PET-OMat-S (machine-learned potential) predicts that LiAu3La4 (No. 123) has a bulk modulus of 44 GPa.

MACE-MPA-0 (machine-learned potential) gives Mo2Ti2N3 (No. 12) a bulk modulus of 245 GPa.

SevenNet-l3i5 (machine-learned potential) gives InAuPtBa (No. 160) a bulk modulus of 53 GPa.

PET-OMAD-S (machine-learned potential) predicts that Tl2SCl6 (Fm-3m) has a bulk modulus of 20 GPa.